| crystal | space group | case | theory | remark | result |
|---|---|---|---|---|---|
| triclinic MnCr<sub>2</sub>Se<sub>4</sub> | P-1 | neutral Se self-interstitial (Se<sub>i</sub>), 28-atom cell | GGA-PBEsol | doubtful | net spin moment of the cell 0.484 μB; largest spin moment on one atom 3.799 μB |
| NaScPb2O6 | R3 | neutral Pb vacancy (site 1 of 2), 30-atom cell | r²SCAN | - | net spin moment of the cell 4 μB; largest spin moment on one atom 0.999 μB |
| trigonal InAl<sub>5</sub>P<sub>3</sub>Sb<sub>3</sub> | P3m1 | Cd incorporated on the In sublattice (Cd<sub>In</sub>), 1 in 4 | HSE | doubtful | net spin moment of the cell 0.000 μB; largest spin moment on one atom 0.000 μB |
| Pb2CoWO6 | C2/m | Cr atom occupying a Co lattice site, 1 in 4 | SOGGA | not the ground state | net spin moment of the cell 11 μB; largest spin moment on one atom 2.623 μB |
| Mg2HgZnS4 | P3m1 | neutral F interstitial, 32-atom cell | GGA-PBEsol | doubtful: the moment doesn't fit the electron count, so bands are partly filled on this k-mesh | net spin moment of the cell 0.542 μB; largest spin moment on one atom 0.078 μB |
| Cs2MnCl4 | C2/m | Bi substituting for Mn, 1 in 4 | r²SCAN | - | net spin moment of the cell 4.001 μB; largest spin moment on one atom 4.518 μB |
| zinc-blende GaP | - | Ta incorporated on the Ga sublattice (Ta<sub>Ga</sub>), 1 in 16 | SCAN+rVV10 | - | net spin moment of the cell 2 μB; largest spin moment on one atom 1.043 μB |
| tetragonal ScZr<sub>2</sub>Al | P4/mmm | Mn incorporated on the Zr sublattice (Mn<sub>Zr</sub>), 1 in 16 | HISS | doubtful | net spin moment of the cell 0.650 μB |
| ferroelectric LiTaO<sub>3</sub> | R3c | Co incorporated on the Ta sublattice (Co<sub>Ta</sub>), 1 in 8 | GGA-PBEsol | - | net spin moment of the cell 2 μB; largest spin moment on one atom 1.134 μB |
| CdI2-type SiS<sub>2</sub> | - | Re incorporated on the Si sublattice (Re<sub>Si</sub>), 1 in 24 | r2SCAN+rVV10 | - | net spin moment of the cell 3 μB; largest spin moment on one atom 1.807 μB |
| orthorhombic Rb<sub>2</sub>PdF<sub>3</sub>Br | Amm2 | neutral missing Rb atom (V<sub>Rb</sub>), 28-atom cell | GGA-PBEsol | - | net spin moment of the cell 1 μB; largest spin moment on one atom 0.153 μB |
| monoclinic K<sub>2</sub>YSbS<sub>4</sub> | P2/m | neutral Y-on-K antisite (Y<sub>K</sub>) (site 1 of 2), 32-atom cell | optPBE-vdW | doubtful: the moment doesn't fit the electron count, so bands are partly filled on this k-mesh | net spin moment of the cell 0.664 μB; largest spin moment on one atom 0.164 μB |
| ZnO | Pm-3n | N substituting for O, 1 in 12 | AM05 | - | net spin moment of the cell 0.983 μB; largest spin moment on one atom 0.405 μB |
| thortveitite-type Sc<sub>2</sub>Ge<sub>2</sub>O<sub>7</sub> | - | Ni incorporated on the Ge sublattice (Ni<sub>Ge</sub>), 1 in 8 | GGA-PBEsol | - | net spin moment of the cell 4 μB; largest spin moment on one atom 1.948 μB |
| orthorhombic Ca<sub>2</sub>Bi<sub>2</sub>O<sub>7</sub> | Imma | Ti incorporated on the Bi sublattice (Ti<sub>Bi</sub>) (site 2 of 2), 1 in 8 | r²SCAN | doubtful | net spin moment of the cell 1 μB |
| cubic Ba<sub>2</sub>UNiO<sub>6</sub> | Fm-3m | neutral Li in an interstitial position (Li<sub>i</sub>), 40-atom cell | BLYP+U | - | net spin moment of the cell 9 μB; largest spin moment on one atom 1.723 μB |
| trigonal Mg<sub>2</sub>SiO<sub>4</sub> | P-3m1 | Pt incorporated on the Mg sublattice (Pt<sub>Mg</sub>) (site 2 of 2), 1 in 12 | r2SCAN-L | - | net spin moment of the cell 2 μB; largest spin moment on one atom 1.345 μB |
| trigonal KAgRuF<sub>6</sub> | P312 | neutral He in an interstitial position (He<sub>i</sub>), 27-atom cell | r2SCAN+rVV10 | - | net spin moment of the cell 6 μB |
| orthorhombic La<sub>2</sub>TaN<sub>3</sub>O | Immm | neutral missing N atom (V<sub>N</sub>) (next to 2 Ta), 35-atom cell | r²SCAN | doubtful | net spin moment of the cell 0.109 μB; largest spin moment on one atom 0.011 μB |
| monoclinic ordered In<sub>0.75</sub>Ga<sub>0.125</sub>Al<sub>0.125</sub>N | Pm | neutral missing In atom (V<sub>In</sub>) (site 4 of 6), 32-atom cell | SCAN+rVV10 | - | net spin moment of the cell 3 μB; largest spin moment on one atom 0.559 μB |
| hexagonal BaMnCO<sub>3</sub>F<sub>2</sub> | P6<sub>3</sub>/m | neutral missing Mn atom (V<sub>Mn</sub>), 48-atom cell | GGA-PBEsol | - | net spin moment of the cell 23 μB; largest spin moment on one atom 3.972 μB |
| cubic ordered Mg<sub>2</sub>Si<sub>0.25</sub>Ge<sub>0.75</sub> | Pm-3m | neutral Ge self-interstitial (Ge<sub>i</sub>), 24-atom cell | LDA | - | net spin moment of the cell 0.051 μB; largest spin moment on one atom 0.008 μB |
| tetragonal Rb<sub>2</sub>CrF<sub>5</sub> | P4/mmm | neutral missing Cr atom (V<sub>Cr</sub>), 32-atom cell | GGA-PBEsol | doubtful: the moment doesn't fit the electron count, so bands are partly filled on this k-mesh | net spin moment of the cell 1.712 μB; largest spin moment on one atom 1.796 μB |
| monoclinic BaYMnS<sub>4</sub> | P2<sub>1</sub>/m | K incorporated on the Ba sublattice (K<sub>Ba</sub>), 1 in 4 | HSE03 | - | net spin moment of the cell 15 μB; largest spin moment on one atom 3.581 μB |